Calculated properties

SiH2(NHtBu)2 adsorbed on a free monolayer of MoS2, coverage 0.72 × 10¹⁴ cm⁻², molecular state by r2SCAN+rVV10 → shortest nonbonded H···S distance between adsorbate H and surface S 2.75 Å